Simulation summary

PET-OMat-S (machine-learned potential) run on N3TaV2 (No. 187) finished: formation energy = -1.17 eV/atom
r²SCAN run on PbSTeZn (No. 123), at 1 GPa finished: change in volume = -1.760 %
HSEsol run on MgZnO2 (R-3m) finished: theoretical band gap = 4.34 eV [expt.: Mg0.5Zn0.5O (alloy): band gap 4.5 eV (film)]
GGA-PBE run on NbP (No. 109) finished: volume = 16.0 Å³/atom
SevenNet-0+D3(BJ) (machine-learned potential) run on ordered Hf0.5Zr0.5O2 (No. 115), +1.5% biaxial strain in the (001) plane, other dimensions held finished: energy relative to the unstrained cell = 8.780 meV/atom, mean in-plane stress, positive in tension = 8.178 GPa
GGA-PBEsol run on ordered Ge0.5Sn2.5N4 (No. 216) (remark: without LO-TO splitting) finished: highest zone-center phonon = 761 cm-1
GW (G₀W₀@PBE) run on HfSSe (No. 156) finished: theoretical band gap = 1.28 eV
revPBE run on SSeTi, sheet, -1.2% uniaxial strain in its plane, at right angles to a shortest lattice vector finished: density of states within about 0.2 eV of the Fermi level = 0.163 states/eV per atom, energy relative to the unstrained cell = 1.032 meV/atom, uniaxial stress, positive in tension = -0.811 N/m
GGA-PBEsol run on LiAg2Al2 (P4/nmm) (remark: doubtful) finished: density of states within about 0.2 eV of the Fermi level = 0.403 states/eV per atom
r²SCAN run on GeSn2N4 (Pm), at 6 GPa finished: theoretical band gap = 1.02 eV
MACE-MPA-0 (machine-learned potential) run on Fe3NiSi8 (Pmmm) finished: bulk modulus = 152 GPa
GGA-PBE run on CdHg5Te6 (No. 5), +3% biaxial strain in the (001) plane, other dimensions held finished: mean distance to the nearest neighbour = 2.742 Å, shortest distance from Cd to its first shell of neighbours = 2.835 Å, longest distance from Cd to its first shell of neighbours = 3.046 Å
MACE-MPA-0 (machine-learned potential) run on BaCaO6Sn2 (No. 44) (remark: without LO-TO splitting) finished: highest zone-center phonon = 690 cm-1
rev-vdW-DF2 run on Mo2NbS8W (No. 25) finished: formation energy = -1.06 eV/atom
GGA-PBEsol run on bixbyite In2O3, -3% biaxial strain in the (001) plane finished: mean in-plane stress, positive in tension = -7.702 GPa
rSCAN run on Ga7InSSe7 (No. 156), +0.75% shear strain between [1-100] and [0001] finished: theoretical band gap = 1.32 eV